Simulation summary

| crystal | space group | case | method | remark | result |
|---|---|---|---|---|---|
| TiW2Mn (110) | F-43m, No. 216 | 6.5 Å film | optB86b-vdW | - | magnetic moment 0.28 μB per atom |
| Ag4Al (110) | I4/m, No. 87 | 9.0 Å film | HISS | - | calculated Eg 0.00 eV |
| InGaPSb | Cm, No. 8 | - | DFT (r2SCAN) | - | shortest interatomic distance 2.369 Å |
| PdNiAuIn2 (11-20) | P3m1, No. 156 | 6.5 Å film | HISS | doubtful: it includes the strain energy of another functional's geometry | specific surface energy 1.07 J m⁻² |
| AgCu5P | P4/mmm, No. 123 | neutral copper monovacancy (11-fold site), 28-atom cell, from the pure elements | DFT (r2SCAN) | - | defect formation enthalpy ΔHf 0.55 eV |
| Ta2Nb4VN7 | P-6m2 | - | SevenNet-0 (machine-learned potential) | - | Voigt–Reuss–Hill shear modulus 132.5 GPa; Hill-averaged Young's modulus 350.1 GPa; second-order elastic constant C11 480.8 GPa; second-order elastic constant C12 240.2 GPa; second-order elastic constant C13 198.9 GPa; second-order elastic constant C33 729.5 GPa |
| ordered GaSe0.5S0.5 | P-6m2, No. 187 | germanium-on-gallium substitution (site 2 of 4), 1 in 24 | r2SCAN+rVV10 | - | calculated energy gap between occupied and unoccupied states 0.000 eV |
| BeCu2Br4 | I-42m, No. 121 | tellurium-on-bromine substitution, 1 in 20 | SevenNet-0+D3(BJ) (machine-learned potential) | - | energy of substitution 1.34 eV |
| RuRh2Co | P4/mmm | (110) surface, 7.5 Å film | DFT (r2SCAN) | doubtful | electron work function 4.83 eV |
| Pb5S2I6 | C2/m, No. 12 | sheet, 3 layers | r2SCAN+rVV10 | - | E_vac − E_CBM 3.91 eV |
| MgZn3S2Se2 | P3m1, No. 156 | neutral zinc self-interstitial, 64-atom cell, from the pure elements | DFT-LDA | doubtful: it includes the strain energy of another functional's geometry | defect formation enthalpy ΔHf 2.54 eV |
| Na4CdAs2 | R-3m, No. 166 | neutral sodium monovacancy (9-fold site), 28-atom cell, from the pure elements | r2SCAN+rVV10 | doubtful: it includes the strain energy of another functional's geometry | defect formation enthalpy ΔHf 1.93 eV |
| MnPtAl | P6_3/mmc, No. 194 | - | PBEsol+DMFT | - | maximum long-time d-shell magnetic moment in the paramagnetic phase 3.475 Bohr magnetons; largest unscreened (instantaneous) d-shell local moment 3.639 Bohr magnetons |
| MnAu5Cu | P4/mmm | neutral C interstitial, 28-atom cell | PBEsol+DMFT | - | maximum long-time d-shell magnetic moment in the paramagnetic phase 3.979 Bohr magnetons; largest unscreened (instantaneous) d-shell local moment 4.051 Bohr magnetons |
| Hg2Zn2STe3 (010) | Cm, No. 8 | 8.7 Å film | HSE12 | doubtful: it includes the strain energy of another functional's geometry | specific surface energy 0.15 J m⁻² |
| La3CuO6 | - | (110) film, about 10 Å thick (on the ordered crystal's own axes), with Se for the outermost O | HSEsol | - | E_vac − E_CBM 5.13 eV |
| Sr3Al2Si2 | C2/m, No. 12 | germanium-on-aluminum substitution, 1 in 10 | SevenNet-0 (machine-learned potential) | - | energy of substitution -0.45 eV |
| Ge2Si (100) | Cmc2_1, No. 36 | 11.8 Å film, hydrogen-capped | hybrid DFT (HSE06) | - | calculated direct band gap 2.015 eV; surface energy γ relative to the bulk crystal and gas-phase H2 0.208 J m⁻² |
| Nb2V3Rh | P6_3/mmc, No. 194 | - | HISS | - | density of electronic states g(E) within roughly 0.4 eV on either side of the Fermi level 0.656 states/eV per atom |
| ordered PbS0.25Se0.75 | Pmm2, No. 25 | neutral lead monovacancy (site 1 of 3), 32-atom cell | r2SCAN+rVV10 | doubtful | total magnetic moment per cell 0.035 Bohr magnetons |
| Hf2IrSi2 | C2/m | Zn substituting for Si, 1 in 12 | DFT (r2SCAN) | - | density of electronic states g(E) within roughly 0.4 eV on either side of the Fermi level 0.307 states/eV per atom |
| SrTaF7 | P21/m | (010) surface, 10.8 Å film | DFT (r2SCAN) | - | specific surface energy 0.32 J m⁻² |
| HfPt2S3Se3 | - | nitrogen-on-sulfur substitution (site 2 of 3) in a sheet, 1 in 9 | DFT (PBEsol) | doubtful | electron work function 5.49 eV |
| BiSbSeTe2 | Cm, No. 8 | - | HSE06+D3(BJ) | - | calculated direct band gap 0.470 eV; orientationally averaged effective hole mass (harmonic average) 0.151 m0 |